{"formula": "parallel bilayer of MoSi2N4 in AbBcBbA AbBcBbA stacking", "case": "at -2% biaxial strain, sites lettered from the bottom, anions in capitals", "xc": "r2SCAN+rVV10", "remark": "not checked against measurements", "energy relative to AbBcBbA BcCaCcB stacking [meV per unit cell]": 56.64, "interlayer distance between facing atomic planes [Å]": 3.447}
{"formula": "parallel bilayer of WSi2N4 in AbBcBbA AbBcBbA stacking", "case": "at -4% biaxial strain, sites lettered from the bottom, anions in capitals", "xc": "rev-vdW-DF2", "remark": "not checked against measurements", "energy relative to AbBcBbA BcCaCcB stacking [meV per unit cell]": 44.91, "interlayer distance between facing atomic planes [Å]": 3.388}